Computed values

Q: What does HSE give for Be₂CuBS₄ (Pc, #7)?
A: The magnetization M is 0.00 Bohr magnetons per atom.

Task: estimate the r²SCAN result for Cd₂SrRb₂O₄ (C2/m, #12).
Answer: magnetization M 0.00 Bohr magnetons per atom

Task: estimate the r2SCAN, for the best-conducting or the mean polarisation result for HgMg₂ (I4₁/amd, #141).
Answer: first plasmon energy E_p (best-conducting or mean polarisation) 10.35 eV

Task: estimate the r²SCAN result for samarium oxysulfide (Sm₂O₂S) (P3̄m1, #164) (remark: 4f levels left out).
Answer: calculated energy gap 3.25 eV

Task: estimate the GGA-PBEsol result for Mo₃Cs₂Te₃ (P6̄m2, #187).
Answer: current spin polarisation (positive for majority spin) 0.0 % and maximum-to-median ratio of the three principal plasma frequencies 5.1

Q: What does HSE give for TlNbO3 (Fd-3m)?
A: The calculated E_g^dir is 2.02 eV and the calculated band gap in the presence of spin-orbit coupling is 0.98 eV.

Task: estimate the r²SCAN result for VCdAgO₄ (Cc, #9).
Answer: magnetization M 0.00 Bohr magnetons per atom

Q: What does r²SCAN give for LiRh2Ge (Fm-3m)?
A: The ρ(300 K) for 8 nm × 8 nm wire from r2SCAN is 17.1 micro-ohm cm.

Q: What does r2SCAN+rVV10 give for Cs3As5O9 (P31m)?
A: The calculated energy gap is 3.58 eV.

Q: What does r²SCAN give for ZnBaLiKF₆ (F4̄3m, #216)?
A: The formation energy is -3.32 eV/atom.

Task: estimate the r²SCAN result for TiKSbO₅ (Cc, #9).
Answer: average volume per atom 14.4 Å3/atom

Q: What does r2SCAN+rVV10 give for lithium hexafluorophosphate (LiPF₆) (R3̄, #148)?
A: The frequency of the lowest Γ-point optical mode is 124 cm⁻¹ and the highest Γ-point phonon frequency including LO–TO splitting is 941 cm⁻¹.

Q: What does r2SCAN+rVV10 give for ScRbF₄ (P4/mmm, #123) (remark: or more)?
A: The heaviest principal electron mass is 50 mₑ and the highest hole effective mass in any crystal direction is 50 mₑ.

Task: estimate the r²SCAN result for MgLi₂SiS₄ (Pna2₁, #33).
Answer: average volume per atom 20.3 Å3/atom

Task: estimate the GGA-PBEsol result for KHg2-type Al₂Sr.
Answer: logarithmic average phonon frequency ω_log 18.7 meV and product λ⟨ω²⟩ of EPC constant and mean square phonon frequency 98 meV²

Task: estimate the r²SCAN result for SnY₂Te (R3̄m, #166).
Answer: formation energy -1.27 eV/atom

Q: What does r²SCAN give for BeLaC₅ (Amm2, #38)?
A: The formation energy is 0.01 eV/atom.

Task: estimate the r2SCAN+rVV10 result for LaTlSe₂ (P6₃/mmc, #194).
Answer: electron band mass 1.16 mₑ

Q: What does r²SCAN give for Mg₄CaGeSi₂ (P4/mmm, #123)?
A: The average volume per atom is 21.5 Å3/atom.

Task: estimate the r²SCAN result for zinc germanium nitride (ZnGeN₂) (I4̄2d, #122).
Answer: electron band mass 0.20 mₑ

Task: estimate the r²SCAN result for α-B2O3 (P3121).
Answer: mass per unit volume 2.53 g/cm^3, E_hull (compound itself excluded from the hull) -1925 meV per atom and cohesive energy E_c 6.72 eV/atom
Experimentally, it has a density of 2.56 g/cm³ (B2O3-I (hexagonal)) and a cohesive energy of 6.4718 eV per atom (hexagonal, 0 K).

Q: What does a learned potential, quasi-harmonic to first order, on a structure that the potential relaxed and DFT didn't give for Rh₃Ce₄ (I4̄3d, #220)?
A: The thermal expansion coefficient along the c axis at 300 K from a machine-learned potential is 9.2 ppm/K.

Task: estimate the HSE result for zinc perrhenate (ZnRe₂O₈) (P3̄m1, #164).
Answer: calculated energy gap 5.67 eV

Task: estimate the r2SCAN, averaged at 300 K result for Mg2SnS4 (I-4).
Answer: direction-averaged hole mass 1.69 mₑ